Calculated properties

Task: estimate the RPBE//r2SCAN+rVV10 result for the etch step *Zn + *SH + HCl(g) + H2O(g) → *Zn-Cl + H2O(g) + H2S(g) (HCl turning SH into H2S, with H2O as the proton's relay) on sphalerite-type ZnS(110) with one H2S per topmost Zn, of which one third are split into SH and H (1.22 nm^2 surface supercell) (remark: not checked against measurements; includes a rearrangement after desorption; the reference surface relaxed to a lower form).
Answer: combined desorption energy of the two gas-phase products -0.78 eV

Q: What does ωB97M-V//r2SCAN+rVV10 give for the etch step *Al + *OH + HF(g) + HF(g) → *Al-F + HF(g) + H2O(g) (HF turning OH into H2O, with a second HF as the proton's relay) on α-Al2O3(0001) hydroxylated to a bridging OH coverage of 15.3 nm⁻² (1.37 nm^2 surface supercell) (remark: not checked against measurements; a better way to the gas may need less; a surface atom is also pulled from its site)?
A: The combined desorption energy of the two gas-phase products is 2.21 eV.

Task: estimate the r2SCAN+rVV10 result for the etch step *Zr + *OH + HCl(g) + H2O(g) → *Zr-Cl + H2O(g) + H2O(g) (HCl turning OH into H2O, with H2O as the proton's relay) on hydroxylated monoclinic ZrO2(001) with 7.5 bridging OH per nm² (supercell cross-section 1.07 nm²) (remark: not checked against measurements; a better way to the gas may need less).
Answer: E_des (both gaseous products together) 2.01 eV